DFT results

Task: estimate the RPBE result for in-plane Ni diffusion at the Rh(111)/TiN(111) coincidence interface (Ti-terminated TiN) (surface cell ratio 16:13, misorientation 13.9°, ε1 = -0.4% and ε2 = -0.4% in TiN) (remark: the same calculation in r2SCAN missed its lab check; an idealized interface; metastable, as the host can rebuild around the defect).
Answer: vacancy-mediated migration barrier of substitutional Ni on Rh sites along [-101], as an Ni–vacancy pair 1.62 eV and vacancy-mediated migration barrier of substitutional Ni on Rh sites along [1-21], as an Ni–vacancy pair 1.62 eV